Ti3Cr2C2N3 in I4mm / PET-OMat-S (machine-learned potential) / Hill-averaged shear modulus GH 136.7 GPa / modulus of elasticity (Hill average) 340.1 GPa / second-order elastic constant C11 409.0 GPa / second-order elastic constant C12 171.0 GPa / second-order elastic constant C13 100.6 GPa / second-order elastic constant C33 431.2 GPa
ordered GeSe0.5Te0.5 in P4/mmm / PET-OMat-S (machine-learned potential) / Hill-averaged shear modulus GH 31.18 GPa / modulus of elasticity (Hill average) 78.09 GPa / second-order elastic constant C11 92.50 GPa / second-order elastic constant C12 56.27 GPa / second-order elastic constant C13 8.69 GPa / second-order elastic constant C33 140.6 GPa
zinc-blende FeN in F-43m / SevenNet-0 (machine-learned potential) / Hill-averaged shear modulus GH 26.82 GPa / modulus of elasticity (Hill average) 77.65 GPa / second-order elastic constant C11 277.1 GPa / second-order elastic constant C12 232.8 GPa / second-order elastic constant C44 30.49 GPa / isotropic Poisson ratio (VRH) 0.448
FePtTa3 in Cmme / MACE-MPA-0 (machine-learned potential) / Hill-averaged shear modulus GH 70.26 GPa / modulus of elasticity (Hill average) 189.6 GPa / isotropic Poisson ratio (VRH) 0.349 / longitudinal acoustic velocity (polycrystalline average) 4.332 km/s / vt (polycrystal) 2.084 km/s / Debye temperature from elastic wave velocities 275.1 K
AlCuScSn in Pmmm / SevenNet-l3i5 (machine-learned potential) / Hill-averaged shear modulus GH 32.72 GPa / modulus of elasticity (Hill average) 86.71 GPa / isotropic Poisson ratio (VRH) 0.325 / longitudinal acoustic velocity (polycrystalline average) 4.675 km/s / vt (polycrystal) 2.381 km/s / Debye temperature from elastic wave velocities 301.6 K
Co4Ge4Hf3 in Immm / PET-OMat-S (machine-learned potential) / Hill-averaged shear modulus GH 92.85 GPa / modulus of elasticity (Hill average) 235.3 GPa / isotropic Poisson ratio (VRH) 0.267 / longitudinal acoustic velocity (polycrystalline average) 5.194 km/s / vt (polycrystal) 2.928 km/s / Debye temperature from elastic wave velocities 395.0 K
SnTeS4 in P2/m / r2SCAN+D3(BJ) / Hill-averaged shear modulus GH 19.51 GPa / modulus of elasticity (Hill average) 48.85 GPa / isotropic Poisson ratio (VRH) 0.252
Mg2Be2Zn3S7 in Cm / MACE-MPA-0 (machine-learned potential) / Hill-averaged shear modulus GH 31.04 GPa / modulus of elasticity (Hill average) 81.08 GPa / isotropic Poisson ratio (VRH) 0.306 / longitudinal acoustic velocity (polycrystalline average) 6.069 km/s / vt (polycrystal) 3.208 km/s / Debye temperature from elastic wave velocities 399.0 K
BeHg5S4Te2 in P3m1 / PET-MAD-S 1.6 (machine-learned potential) / Hill-averaged shear modulus GH 15.28 GPa / modulus of elasticity (Hill average) 41.66 GPa / second-order elastic constant C11 68.01 GPa / second-order elastic constant C12 41.13 GPa / second-order elastic constant C13 35.87 GPa / second-order elastic constant C33 100.5 GPa
Ta3Mn8Zn in P3m1 / MACE-MPA-0 (machine-learned potential) / Hill-averaged shear modulus GH 69.78 GPa / modulus of elasticity (Hill average) 187.8 GPa / second-order elastic constant C11 298.3 GPa / second-order elastic constant C12 161.1 GPa / second-order elastic constant C13 147.1 GPa / second-order elastic constant C33 319.8 GPa
Al2Zr in I4_1/amd / PET-OMat-S (machine-learned potential) / Hill-averaged shear modulus GH 72.93 GPa / modulus of elasticity (Hill average) 176.3 GPa / second-order elastic constant C11 174.8 GPa / second-order elastic constant C12 70.21 GPa / second-order elastic constant C13 58.19 GPa / second-order elastic constant C33 185.9 GPa
Co4CuNiAl2 in Cmmm / MACE-MPA-0 (machine-learned potential) / Hill-averaged shear modulus GH 63.84 GPa / modulus of elasticity (Hill average) 169.5 GPa / isotropic Poisson ratio (VRH) 0.327 / longitudinal acoustic velocity (polycrystalline average) 5.785 km/s / vt (polycrystal) 2.931 km/s / Debye temperature from elastic wave velocities 433.3 K
Mn2W in Fd-3m / MACE-MPA-0 (machine-learned potential) / Hill-averaged shear modulus GH 78.46 GPa / modulus of elasticity (Hill average) 208.4 GPa / second-order elastic constant C11 307.1 GPa / second-order elastic constant C12 149.0 GPa / second-order elastic constant C44 78.08 GPa / isotropic Poisson ratio (VRH) 0.328
As2Se3 in P-3m1 / LDA / Hill-averaged shear modulus GH 21.24 GPa / modulus of elasticity (Hill average) 55.28 GPa / second-order elastic constant C11 115.3 GPa / second-order elastic constant C12 34.46 GPa / second-order elastic constant C13 22.70 GPa [measured: As2Se3 (amorphous): shear modulus = 7 GPa; As2Se3 (amorphous, glass): Young's modulus = 18.3 GPa]
Al4AsNP2 in Pmm2 / PET-MAD-S 1.6 (machine-learned potential) / Hill-averaged shear modulus GH 58.40 GPa / modulus of elasticity (Hill average) 145.4 GPa / isotropic Poisson ratio (VRH) 0.244 / Vickers hardness (empirical model) 8.819 GPa / longitudinal acoustic velocity (polycrystalline average) 7.599 km/s / vt (polycrystal) 4.419 km/s
AgAlCuSc in F-43m / PET-OMat-S (machine-learned potential) / Hill-averaged shear modulus GH 31.81 GPa / modulus of elasticity (Hill average) 86.24 GPa / second-order elastic constant C11 119.5 GPa / second-order elastic constant C12 89.66 GPa / second-order elastic constant C44 52.55 GPa / isotropic Poisson ratio (VRH) 0.356
Al3Co2W3 in P-62m / PET-OMat-S (machine-learned potential) / Hill-averaged shear modulus GH 71.44 GPa / modulus of elasticity (Hill average) 190.7 GPa / second-order elastic constant C11 249.6 GPa / second-order elastic constant C12 159.5 GPa / second-order elastic constant C13 132.9 GPa / second-order elastic constant C33 406.8 GPa
Ca6SnSiNF in F-43m / GGA-PBEsol / Hill-averaged shear modulus GH 43.48 GPa / modulus of elasticity (Hill average) 102.0 GPa / second-order elastic constant C11 107.9 GPa / second-order elastic constant C12 24.15 GPa / second-order elastic constant C44 44.58 GPa / isotropic Poisson ratio (VRH) 0.173
SnPb2STe2 in P-3m1 / PET-OMat-S (machine-learned potential) / Hill-averaged shear modulus GH 20.93 GPa / modulus of elasticity (Hill average) 53.80 GPa / second-order elastic constant C11 68.54 GPa / second-order elastic constant C12 23.87 GPa / second-order elastic constant C13 33.68 GPa / second-order elastic constant C33 56.14 GPa
Ga3Nb4 in P6/mmm / PET-OMAD-S (machine-learned potential) / Hill-averaged shear modulus GH 72.03 GPa / modulus of elasticity (Hill average) 186.9 GPa / second-order elastic constant C11 238.9 GPa / second-order elastic constant C12 108.2 GPa / second-order elastic constant C13 98.60 GPa / second-order elastic constant C33 302.9 GPa
Cu3LiTe4Zr in P-43m / PET-OMat-S (machine-learned potential) / Hill-averaged shear modulus GH 12.17 GPa / modulus of elasticity (Hill average) 32.94 GPa / second-order elastic constant C11 58.56 GPa / second-order elastic constant C12 26.77 GPa / second-order elastic constant C44 10.17 GPa / isotropic Poisson ratio (VRH) 0.353
Ca3MgZn3 in Imm2 / PET-OMAD-S (machine-learned potential) / Hill-averaged shear modulus GH 15.68 GPa / modulus of elasticity (Hill average) 40.40 GPa / isotropic Poisson ratio (VRH) 0.288 / longitudinal acoustic velocity (polycrystalline average) 4.034 km/s / vt (polycrystal) 2.201 km/s / Debye temperature from elastic wave velocities 250.1 K
Co3FePt3 in Cm / EAM (force field) / Hill-averaged shear modulus GH 55.61 GPa / modulus of elasticity (Hill average) 153.2 GPa / isotropic Poisson ratio (VRH) 0.378 / longitudinal acoustic velocity (polycrystalline average) 4.275 km/s / vt (polycrystal) 1.896 km/s / Debye temperature from elastic wave velocities 274.2 K
Cs2F6InK in Fm-3m, in the Cs2KNiF6 lattice / r²SCAN / Hill-averaged shear modulus GH 25.61 GPa / modulus of elasticity (Hill average) 68.60 GPa / second-order elastic constant C11 142.7 GPa / second-order elastic constant C12 35.53 GPa / second-order elastic constant C44 14.84 GPa
AuCo2Lu2Mg3Y in Amm2 / PET-OMat-S (machine-learned potential) / Hill-averaged shear modulus GH 27.50 GPa / modulus of elasticity (Hill average) 72.91 GPa / isotropic Poisson ratio (VRH) 0.326 / longitudinal acoustic velocity (polycrystalline average) 3.757 km/s / vt (polycrystal) 1.910 km/s / Debye temperature from elastic wave velocities 233.9 K
Mg2ScN in R-3m, on the lattice of Mg2InN / r²SCAN / Hill-averaged shear modulus GH 28.92 GPa / modulus of elasticity (Hill average) 76.71 GPa / second-order elastic constant C11 165.4 GPa / second-order elastic constant C12 46.23 GPa / second-order elastic constant C13 33.36 GPa / second-order elastic constant C33 117.5 GPa
KLaCl4 in P4/mmm, on the lattice of KLaBr4 / PET-MAD-S 1.6 (machine-learned potential) / Hill-averaged shear modulus GH 7.01 GPa / modulus of elasticity (Hill average) 17.86 GPa / second-order elastic constant C11 34.80 GPa / second-order elastic constant C12 19.42 GPa / second-order elastic constant C13 -0.47 GPa / second-order elastic constant C33 22.52 GPa
GaIn2P3 in Immm / PET-MAD-S 1.6 (machine-learned potential) / Hill-averaged shear modulus GH 50.13 GPa / modulus of elasticity (Hill average) 124.9 GPa / isotropic Poisson ratio (VRH) 0.246 / longitudinal acoustic velocity (polycrystalline average) 5.157 km/s / vt (polycrystal) 2.995 km/s / Debye temperature from elastic wave velocities 368.1 K
F2GeO6P2 in P-3 / SevenNet-0+D3(BJ) (machine-learned potential) / Hill-averaged shear modulus GH 22.93 GPa / modulus of elasticity (Hill average) 49.87 GPa / second-order elastic constant C11 106.9 GPa / second-order elastic constant C12 0.78 GPa / second-order elastic constant C13 8.03 GPa / second-order elastic constant C33 11.79 GPa
CaPdSb in P6_3/mmc / PET-OMat-S (machine-learned potential) / Hill-averaged shear modulus GH 17.64 GPa / modulus of elasticity (Hill average) 47.40 GPa / second-order elastic constant C11 120.5 GPa / second-order elastic constant C12 83.74 GPa / second-order elastic constant C13 39.27 GPa / second-order elastic constant C33 34.79 GPa
C2GaPbSc4 in P-6m2 / PET-OMAD-S (machine-learned potential) / Hill-averaged shear modulus GH 50.51 GPa / modulus of elasticity (Hill average) 125.5 GPa / second-order elastic constant C11 165.5 GPa / second-order elastic constant C12 52.85 GPa / second-order elastic constant C13 34.47 GPa / second-order elastic constant C33 158.6 GPa
Ir8Ni in I4/mmm / GFN1-xTB (tight binding) / Hill-averaged shear modulus GH 69.36 GPa / modulus of elasticity (Hill average) 182.8 GPa / second-order elastic constant C11 285.9 GPa / second-order elastic constant C12 109.7 GPa / second-order elastic constant C13 109.2 GPa / second-order elastic constant C33 272.7 GPa